At the GGA-PBEsol level, CuTaS3 (Pnma) (under biaxial strain of +0.5% in the (001) plane) shows an energy relative to the unstrained cell of 0.288 meV/atom and a mean in-plane stress, positive in tension of 0.658 GPa.
According to PBE+D3(BJ), Nb2WMoS8 (Cm) (-4.5% [001] uniaxial strain) has an energy relative to the unstrained cell of 24.02 meV/atom and a uniaxial stress, positive in tension of -9.491 GPa.
According to GGA-PBE, WRh3 (P63/mmc) (+2% biaxial strain in the (0001) plane) (remark: doubtful) has an energy relative to the unstrained cell of 16.59 meV/atom.
According to LDA, α-Ge3N4 (under biaxial strain of +0.5% in the (0001) plane) has an energy relative to the unstrained cell of 0.633 meV/atom and a mean in-plane stress, positive in tension of 1.837 GPa.